We ran ωB97X-D3(BJ) on gaseous CdBr2⁺ (doublet, cation of: cadmium dibromide) and found that its zero-point energy EZP is 0.035 eV. When wurtzite-structure ZnO with 12.5% cation-site occupancy by lanthanum and 6.25% charge-compensating metal-site vacancies (σ = 0, single SQS configuration, Zn₃₉La₆O₄₈) is calculated with r2SCAN+rVV10, the density (ρ) is 5.837 g cm⁻³. When interstitial H in amorphous InGaZnO4 of low density (5.24 g/cm³) (charge +1, as a hydroxyl whose O is bonded to In at 2.02 Å, In at 2.12 Å, with the next O 1.6 Å from H) is calculated with r²SCAN (remark: a learned potential made the glass; this method's wavenumbers just missed their lab check), the ν_O-H (harmonic) is 3046 cm^-1, the R_O-H is 0.996 Å and the net charge on H by Bader partitioning is 0.62 e. When gaseous FeCpH(CO)⁻ (doublet, anion of: carbonyl(cyclopentadienyl)hydridoiron) is calculated with ωB97X-D3(BJ), the Hirshfeld spin population of the monatomic H ligand on the central Fe is -0.01 and the integrated spin density on the CO ligand (Hirshfeld partitioning) is -0.14.